Simulation summary

O vacancy with added F near the amorphous Al2O3/amorphous In3GaZn2O8 interface (6.7 Å into the amorphous In3GaZn2O8 from interface 2) was studied in HISS (remark: one site in one model; the defect moves or rebonds away from this site; a lower structure may be missing; not checked against measurements), where its passivation reaction energy (negative if exothermic) exchanging atoms with F2 molecules (Fermi level at mid-gap of amorphous In3GaZn2O8) equals -1.48 eV and its passivation reaction energy (negative if exothermic) from HF, releasing 1/2 H2 (Fermi level at mid-gap of amorphous In3GaZn2O8) equals 1.56 eV.

the gas-phase dissociative ionization e⁻ + La(OMe)2 → La(OMe) + OCH3⁺ (rearranged) + 2 e⁻ was studied in B2GP-PLYP-D3(BJ)//ωB97X-D3(BJ) (remark: not checked against measurements), where its thermochemical threshold energy at 0 K equals 11.82 eV.

Within r²SCAN+rVV10 on rev-vdW-DF2 geometries, an ordered monolayer of the alkyne C12H5F17 (R-C≡CH → RCC* + ½ H2, R = 1H,1H,2H,2H-perfluorodecyl) on clean Cu(111) single-crystal surface (2.6 molecules per nm², 1 per cell) (remark: not checked against measurements) is found to have a reaction energy per molecule (from the uncoated surface and the gas, negative if favourable) of -1.65 eV and a work function of the uncoated surface of 4.97 eV.

Within PBE0-D4//rev-vdW-DF2, solid Ru(C11H19Si)2 (C11H19Si has SMILES CC(C)(C)[Si](C)(C)[c-]1cccc1) (molecular crystal, space group Pbcn, 4 formula units per primitive cell, hypothetical packing copied from the Fe analogue) (remark: the same calculation in rev-vdW-DF2 missed its lab check on differences between like compounds) is found to have a static sublimation energy (no vibrations) of 113.6 kJ/mol, a sublimation enthalpy at 298 K (estimated as the static energy minus 2RT) of 108.6 kJ/mol and a D4 dispersion part of the static sublimation energy of 136.5 kJ/mol.

Within optB88-vdW//rev-vdW-DF2, Al(Me-amd)Cl* → AlCl* + Me-amd* on the Al/Co-terminated CoAl(110) surface (Me-amd: N,N'-dimethylacetamidinate) (remark: the same calculation in rev-vdW-DF2 missed its lab check) is found to have an activation barrier from the adsorbed reactant of 0.25 eV.

Within DFT (r2SCAN), wurtzite Al0.67Sc0.33N with 8.33% Gd on the cation sublattice (stress-free, one quasi-random Al28Sc16Gd4N48 cell, single domain) (remark: the same calculation in r2SCAN+rVV10 missed its lab check) is found to have a piezoelectric constant d33 of 22.6 pm/V, a piezoelectric constant d31 of -8.5 pm/V, a piezoelectric constant d15 of -3.1 pm/V and a piezoelectric constant d33,f of a clamped film (along c) of 11.85 pm/V.

Within LAK on r²SCAN geometries, an O atom (bonded to 2 In and 2 Zn; 3.25 Å from the defect) at interstitial H (charge +1; as a hydroxyl; nearest metals Zn at 2.4 Å, In at 2.5 Å, Zn at 2.5 Å, In at 2.6 Å and In at 2.6 Å) in amorphous multicomponent oxide with In, Ga and Zn cations in a mole ratio of 4:2:3 (remark: such values missed their lab check; a learned potential made the glass) is found to have a quadrupole coupling C_Q of ¹⁷O of 2.56 MHz.

CH3N(CH)CH3 adsorbed on Al/Ni-terminated NiAl(110) was studied in rev-vdW-DF2 (remark: this method missed its lab check), where its formation energy (against CH4(g), NH3(g) and H2(g)) equals 2.92 eV.

an isolated La⁰–Os⁰ atom pair (lowest electronic state found, spin-unrestricted) was studied in scalar-relativistic r²SCAN, where its net number of unpaired spins (0.4 Å apart) equals 1, its net number of unpaired spins (0.45 Å apart) equals 3, its net number of unpaired spins (0.5 Å apart) equals 3, its net number of unpaired spins (0.6 Å apart) equals 3, its net number of unpaired spins (0.7 Å apart) equals 3 and its net number of unpaired spins (0.8 Å apart) equals 3.

Within r²SCAN+rVV10//rev-vdW-DF2, the reaction Ti(N(CH3)2)2* → Ti(CH3NCH2)(N(CH3)2)* + H* on Al-terminated Al3Ti(110) (remark: the same calculation in rev-vdW-DF2 missed its lab check; may include the slab's own magnetism; the barrier may be too low, as DFT didn't follow the whole path) is found to have an activation barrier from the adsorbed reactant of 0.62 eV.

the reaction SnHBr3(g) + e⁻ → SnHBr2(g) + Br⁻(g) was studied in CCSD(T)//ωB97X-D3(BJ) (remark: not checked against measurements), where its thermochemical threshold energy at 0 K equals -0.10 eV.

gaseous TiF3(NH3) (name: amminetrifluorotitanium) was studied in B2GP-PLYP-D3(BJ)//ωB97X-D3(BJ) (remark: not checked against measurements), where its vertical ionization energy equals 7.80 eV, its adiabatic ionization energy equals 7.16 eV and its vertical electron affinity equals 0.10 eV.

Within PBE0-D3(BJ)//ωB97X-D3(BJ), the reaction CoCl2(C2H4)(g) + e⁻ → CoCl(C2H4)(g) + Cl⁻(g) (remark: not checked against measurements) is found to have a thermochemical threshold energy at 0 K of -0.53 eV.

a free-standing (100) film of 6 cation layers cut from β (C2/m) Ga2O3 (indexed on a 12.2 × 3.0 × 5.8 Å cell, 2×1 cell, with 1 × (O replaced by 2 F) on each face per 35 Å² cell) was studied in one-shot HSE06 on r²SCAN+rVV10 orbitals and geometries (remark: not checked against measurements), where its surface energy (mean of both faces, relative to the crystal and free HF and H2O at 0 K) equals 0.35 J/m², its energy relative to the bulk β (C2/m) phase and free HF and H2O at 0 K equals 64.7 meV per cation, its energy change from the bare film (per O replaced by 2 F, taking up HF and giving off H2O, negative if favorable) equals -0.411 eV and its change in ionisation energy from the bare film (from the bulk band edge, mean of both faces) equals 2.23 eV.

pyridine(ads) on the bare (0001) facet of Ru (coverage 0.99 per nm², intact) was studied in r²SCAN+rVV10, where its shortest bond from adsorbate C to surface Ru equals 2.15 Å, its shortest bond from adsorbate N to surface Ru equals 2.08 Å, its largest change in C-C bond length on adsorption equals 0.053 Å, its largest change in C-N bond length on adsorption equals 0.048 Å and its largest change in C-H bond length on adsorption equals 0.010 Å.

Within transition-state theory on RPBE//r²SCAN+rVV10, the reaction H2 → H* + H* (dissociative adsorption) on bare TiN(100) surface (1.16 nm² cell) (remark: r2SCAN+rVV10 missed its lab check on barriers) is found to have a log10 of the rate of crossing the barrier in s⁻¹ (from the gas at 1 Torr, per free site, 100 °C) of -10.2, a log10 of the rate of crossing the barrier in s⁻¹ (from the gas at 1 Torr, per free site, 200 °C) of -7.3, a log10 of the rate of crossing the barrier in s⁻¹ (from the gas at 1 Torr, per free site, 300 °C) of -5.4 and a log10 of the rate of crossing the barrier in s⁻¹ (from the gas at 1 Torr, per free site, 400 °C) of -4.0.